First-principles data

compound  case  method  result
atomic Br adsorbed on bare NiAl(110)  coverage 1.08 per nm²  vdW-DF2  shortest interfacial Br-Al bond, adsorbate Br to substrate Al 2.40 Å
gaseous Ta(NtBu)(NH2)  name: amido(tert-butylimido)tantalum  ωB97X-D3(BJ)  shortest Ta–N bond length (central atom to ligand) 1.739 Å; longest Ta–N distance from the central atom to a ligand 1.956 Å; N–Ta–N angle 108 °